| Crystal | System | Method | Mean adsorption energy per adsorbate (negative if bound) (1.0 per nm²) [eV] | Mean adsorption energy per adsorbate (negative if bound) (4.0 per nm²) [eV] | Mean adsorption energy per adsorbate (negative if bound) (6.0 per nm²) [eV] | Mean adsorption energy per adsorbate (negative if bound) (7.9 per nm²) [eV] | Mean adsorption energy per adsorbate (negative if bound) (9.9 per nm²) [eV] | Mean adsorption energy per adsorbate (negative if bound) (11.9 per nm²) [eV] |
|---|---|---|---|---|---|---|---|---|
| NO on Rh(111) | surface cell area 1.01 nm² | optB88-vdW//rev-vdW-DF2 | -2.60 | -2.57 | -2.55 | -2.53 | -2.39 | -2.25 |